Computed values

compound & space group & case & functional & remark & result \\
\hline
Sb2Te3 & C2/c & at 2 GPa & vdW-DF-cx & - & DOS within ~0.2 eV of E$_F$ 0.378 states/eV per atom \\
Sc$_2$Pd$_3$Al$_3$ & P$\bar{4}$m2 & +2.25% (001) biaxial strain & DFT-r2SCAN & - & DOS within ~0.2 eV of E$_F$ 0.742 states/eV per atom; elastic strain energy 7.254 meV atom⁻¹; average in-plane normal stress (+ tensile, − compressive) 2.671 GPa \\
PtAl & Pm$\bar{3}$m & keeping the NiAl lattice & AM05 & - & DOS within ~0.2 eV of E$_F$ 0.305 states/eV per atom \\
half-Heusler NiFeSb & - & - & AM05 & not the ground state & DOS within ~0.2 eV of E$_F$ 1.870 states/eV per atom; Fermi velocity averaged over the Fermi surface 1.695 10⁵ m/s; near-E$_F$ spin polarization -78.79 %; maximum local spin moment 2.869 μB \\
hexagonal Co2Ge & P63/mmc & - & WC & - & DOS within ~0.2 eV of E$_F$ 1.044 states/eV per atom \\
CuAgIn5Sn & P4mm & at 0.5 GPa & DFT-r2SCAN & doubtful & DOS within ~0.2 eV of E$_F$ 0.334 states/eV per atom \\
Ti$_2$Mo$_3$Ni & P3m1 & - & revPBE & - & DOS within ~0.2 eV of E$_F$ 1.161 states/eV per atom \\
bcc Mo & - & +0.75% (001) biaxial strain & optB88-vdW & - & DOS within ~0.2 eV of E$_F$ 0.643 states/eV per atom; Fermi velocity averaged over the Fermi surface 7.890 10⁵ m/s \\